Formula	Symmetry	Theory	Remark	Formation energy referenced to the P2 phases of TiSiO$_4$ and HfSiO$_4$ [meV/atom]
triclinic HfTi$_2$Si$_3$O$_{12}$	P1	DFT-PBE	doubtful: it includes the strain energy of another functional's geometry	-1.351